Computed values

KBaPdTaO6 (F-43m), (110) surface
functional: r2SCAN+rVV10
surface energy per unit area: 1.62 J/m²

rhombohedral ordered ZnTe$_{0.5}$Se$_{0.5}$ (R3m), (11$\bar{2}$0) face
functional: r2SCAN+rVV10
surface energy per unit area: 0.43 J/m²

triclinic Li$_{2}$Mg$_{5}$Ga$_{4}$Te$_{12}$ (P1)
functional: DFT (r2SCAN)
bulk modulus B$_{0}$: 22 GPa

monoclinic LiVO$_{3}$·H$_{2}$O (P2$_{1}$/m), (001) face
functional: r2SCAN+rVV10
VBM depth below vacuum: 7.01 eV

LiInSiO4 (Pnma), (010) surface
functional: DFT (r2SCAN)
remark: may be polar
surface energy per unit area: 1.47 J/m²

hexagonal SrPd$_{5}$ (P6/mmm), (21$\bar{3}$1) face
functional: DFT (r2SCAN)
E$_{vac}$ − E$_{F}$: 4.17 eV

orthorhombic Hf$_{8}$Ga$_{3}$Ge$_{11}$BiTe (Amm2)
functional: a learned potential, on a structure that the potential relaxed and DFT didn't
volume after relaxation with a machine-learning interatomic potential instead of DFT: 18.49 Å³ per atom
MLIP formation energy (MLIP-relaxed structure, no DFT relaxation): -0.555 eV atom⁻¹
ΔE$_{MLIP}$ vs. competing phases (MLIP-relaxed, not DFT-relaxed): 25 meV/atom

triclinic Nb$_{3}$V$_{7}$O$_{20}$ (P1)
functional: DFT (r2SCAN)
formation energy from the elements: -2.74 eV atom⁻¹

monoclinic Ba$_{3}$Fe$_{2}$Ta$_{6}$O$_{21}$ (C2/c)
functional: r2SCAN+U
volume per atom: 13.5 Å³ per atom

rhombohedral Ca$_{2}$La$_{12}$PtTe$_{13}$ (R$\bar{3}$)
functional: r2SCAN+rVV10
net magnetic moment μ: 0.00 μ_B/atom

Zr3Ir3SiP2 (Pnma)
functional: DFT (r2SCAN)
formation energy with respect to competing phases: -9 meV/atom
DOS at E$_{F}$: 0.36 per eV per atom

trigonal Ti$_{4}$Ta$_{3}$Hg$_{2}$B$_{12}$ (P$\bar{3}$m1)
functional: DFT (LDA)
net magnetic moment μ: 0.00 μ_B/atom

NaFe4Pt2 (P42/mnm)
functional: DFT (r2SCAN)
volume per atom: 15.7 Å³ per atom

ScClF2 (Pmmn, #59)
functional: HSE06+D3
calculated VBM–CBM gap: 5.88 eV

tetragonal LiZr$_{2}$Ge$_{2}$PS (P4/nmm)
functional: DFT (r2SCAN)
volume per atom: 17.0 Å³ per atom

tetragonal Na$_{2}$PdSnSe$_{4}$ (I4/mcm)
functional: DFT (r2SCAN)
net magnetic moment μ: 0.00 μ_B/atom

cubic ordered Ga$_{0.25}$Al$_{0.75}$As (P$\bar{4}$3m), (100) face
functional: DFT (r2SCAN)
remark: on (100), with the saddle 0.61 eV below the gas
NH$_{3}$ dissociation barrier starting from the gas-phase molecule at the r2SCAN level: 0.00 eV

orthorhombic LuF$_{3}$ (Pnma)
functional: DFT (r2SCAN)
shear modulus μ: 45 GPa
E-modulus: 113 GPa

tetragonal CsSr$_{5}$N$_{10}$ (P4/mmm)
functional: DFT-PBEsol
shear modulus μ: 21 GPa
E-modulus: 55 GPa

monoclinic CuZn$_{23}$Mo$_{7}$TcN$_{32}$ (Cm), treated as non-magnetic
functional: r2SCANh
calculated VBM–CBM gap: 1.61 eV

orthorhombic AlGe$_{2}$AsO$_{8}$ (Cmmm)
functional: DFT (r2SCAN)
bulk modulus B$_{0}$: 244 GPa

triclinic PdZn$_{15}$P$_{32}$ (P1)
functional: hybrid DFT (HSE06)
calculated E$_{g}$^SOC: 0.54 eV

orthorhombic Cs$_{3}$Ga$_{2}$AsSe$_{3}$ (Pnma)
functional: hybrid DFT (HSE06)
calculated VBM–CBM gap: 2.30 eV

orthorhombic Mg$_{2}$TiO$_{4}$ (Pnma)
functional: hybrid DFT (HSE06)
calculated smallest valence-to-conduction band separation at the same k-point: 6.33 eV
crystal density: 3.40 g/cc
formation energy with respect to competing phases: 64 meV/atom
observed: Mg2TiO4 (Fd-3m): density = 3.53 g/cm³ (298 K)